Simulation summary

At the GGA-PBEsol level, Co3Cu3Sn2 in Pmm2, No. 25 ([100] axis strained uniaxially by +1.2%) shows a lattice parameter a of 4.290 angstrom, a cell length b of 5.301 angstrom, a c lattice constant of 4.573 angstrom, a crystal density of 9.658 g/cc, an average nearest-neighbour interatomic distance of 2.527 angstrom and a min. Cu–1NN distance of 2.470 angstrom.
According to PBE+U, CrF6LiTl2 in Fm-3m, No. 225 has a lattice parameter a of 8.378 angstrom.
According to GGA-PBEsol, cubic lanthanum aluminate (-2.4% biaxial strain parallel to (111)) has a lattice parameter a of 3.727 angstrom, a crystal density of 6.867 g/cc, an average nearest-neighbour interatomic distance of 2.011 angstrom, a min. O–1NN distance of 1.863 angstrom, a maximum first-shell O–neighbour separation r_max of 1.863 angstrom and a lattice strain perpendicular to the (111) planes of 1.237 %. Measurements on unstrained LaAlO3 (E2_1 (perovskite type), Pm-3m) find a = 3.79 Å. Measurements on unstrained LaAlO3 (pseudocubic perovskite, R-3c) find a density of 6.51 g/cm³ (single crystal, 298 K).
According to GGA-PBE, BrCl2K3 in P-3m1, No. 164 has a lattice parameter a of 5.451 angstrom, a c lattice constant of 6.895 angstrom, a crystal density of 2.509 g/cc, an average nearest-neighbour interatomic distance of 3.320 angstrom, a min. Br–1NN distance of 3.386 angstrom and a maximum first-shell Br–neighbour separation r_max of 3.447 angstrom.
At the GGA-PBEsol level, HgSSeZn in R3m, No. 160 shows a lattice parameter a of 4.047 angstrom, a c lattice constant of 80.41 angstrom, a crystal density of 6.587 g/cc and an average nearest-neighbour interatomic distance of 2.432 angstrom.
At the GGA-PBE level, Nd2NiO4 in I4/mmm, No. 139 (under 9 GPa) (remark: not the ground state) shows a lattice parameter a of 3.715 angstrom, a c lattice constant of 12.29 angstrom, a crystal density of 8.053 g/cc, an average nearest-neighbour interatomic distance of 2.065 angstrom, a min. Nd–1NN distance of 2.258 angstrom and a maximum first-shell Nd–neighbour separation r_max of 2.671 angstrom. In the lab, Nd2NiO4 (K2MgF4 type, I4/mmm) at ambient pressure shows a = 3.81, c = 12.31 Å.
At the GGA-PBE level, FeGe2HgNd2 in Pnma, No. 62 shows a lattice parameter a of 6.921 angstrom, a cell length b of 4.336 angstrom and a c lattice constant of 17.60 angstrom.
At the r²SCAN level, O5VW in Pmn2_1, No. 31 (-1.2% biaxial strain parallel to (001)) shows a lattice parameter a of 3.753 angstrom, a cell length b of 3.867 angstrom, a c lattice constant of 12.25 angstrom, a crystal density of 5.879 g/cc, an average nearest-neighbour interatomic distance of 1.783 angstrom and a min. W–1NN distance of 1.767 angstrom.
According to PBE+D3(BJ), Mo3ReS8 in Imm2, No. 44 (-1% biaxial strain parallel to (010)) has a lattice parameter a of 3.102 angstrom, a cell length b of 24.20 angstrom, a c lattice constant of 5.398 angstrom, a crystal density of 5.986 g/cc, an average nearest-neighbour interatomic distance of 2.388 angstrom and a min. Re–1NN distance of 2.371 angstrom.
At the PBE+D3(BJ) level, BiSSbTe2 in R3m, No. 160 (-2.4% biaxial strain parallel to (0001)) shows a lattice parameter a of 4.096 angstrom, a c lattice constant of 29.68 angstrom, a crystal density of 7.138 g/cc, an average nearest-neighbour interatomic distance of 2.905 angstrom, a min. Bi–1NN distance of 3.008 angstrom and a maximum first-shell Bi–neighbour separation r_max of 3.264 angstrom.
At the GGA-PBE level, AsIn2Sb in P-4m2, No. 115 shows a lattice parameter a of 4.542 angstrom, a c lattice constant of 12.79 angstrom, a crystal density of 5.368 g/cc, an average nearest-neighbour interatomic distance of 2.762 angstrom, a min. Sb–1NN distance of 2.841 angstrom and a maximum first-shell Sb–neighbour separation r_max of 2.844 angstrom.
According to GGA-PBE, Y2Sc3N5 in C2/m has a lattice parameter a of 10.97 angstrom, a cell length b of 3.297 angstrom, a c lattice constant of 8.093 angstrom, a crystal density of 4.984 g/cc, an average nearest-neighbour interatomic distance of 2.281 angstrom and a cell angle beta (conventional cell) of 119.4 °.